First-principles data

With r2SCAN, we obtain for Gd16O25 [R3, #146] (remark: the magnetic order is undecided) a site magnetic moment (max.) of 6.86 Bohr magnetons, a J_s of 2.03 T and a min(E_non-FM) − E_FM of 1 meV per magnetic atom.

With r2SCAN, we obtain for K3Gd(BO3)2 [Pnma, #62] (remark: the magnetic order is undecided) a site magnetic moment (max.) of 6.87 Bohr magnetons, a J_s of 0.00 T and a min(E_non-FM) − E_FM of 0.0 meV per magnetic atom.

With r²SCAN+rVV10, we obtain for (H3O)6Sn2SbCl18·24H2O [P-1, #2] (remark: the magnetic order is undecided) a site magnetic moment (max.) of 0.19 Bohr magnetons and a J_s of 0.01 T.

With r²SCAN+rVV10, we obtain for GdAg7ZnSn3Te4Se8 [P1] (remark: the magnetic order is undecided) a site magnetic moment (max.) of 6.98 Bohr magnetons, a J_s of 0.12 T and a min(E_non-FM) − E_FM of 0.0 meV per magnetic atom.